## Si(110), H-capped at every top Si atom, with Cl in place of 9.6 H per nm², periodic surface cell, 1.25 nm² in area
HSE06//r²SCAN+rVV10 results
remark: r2SCAN+rVV10 missed its lab check on level shifts
vacuum-referenced VBM of the slab's upper half: -6.36 eV
CBM of the slab's upper half vs. vacuum: -4.79 eV

## reconstructed, initially clean β-Si3N4(0001) slab with 3 Cl substituted for each of 2.0 N atoms per nm², periodic surface cell, 1.50 nm² in area
r²SCAN+rVV10 results
remark: a rebuilt layer, which a real surface needn't reach
vacuum-referenced VBM of the slab's upper half: -7.03 eV
CBM of the slab's upper half vs. vacuum: -2.03 eV